Simulation summary

compound  space group  method  lowest Γ-point phonon frequency excluding acoustic modes (imaginary reported as negative) [cm^-1]
La4BiAsSb2  P2/m  HSE06  59.92
rhombohedral AgAuCl6  R-3  r²SCAN  71.93